{"compound": "Ge2N2S", "space_group": "Cmc2_1, orthorhombic", "method": "DFT-HSE06", "calculated smallest valence-to-conduction band separation at the same k-point [eV]": 4.00, "crystal density [g/cm³]": 4.31, "E_hull (compound itself excluded from the hull) [meV/atom]": 50}
{"compound": "Mg2AlTaO6", "space_group": "R3, rhombohedral", "method": "DFT-r2SCAN", "enthalpy of formation [eV atom⁻¹]": -3.12}
{"compound": "BiICl2", "space_group": "C2", "method": "vdW-DF3-opt2", "enthalpy of formation [eV atom⁻¹]": -0.89}
{"compound": "Si: the Si(001) surface with 1 Ge and 3 O added, and 1 Si removed, structure a45f6e", "method": "DFT-r2SCAN", "relative energy (starting structure = 0) [eV]": -1.06}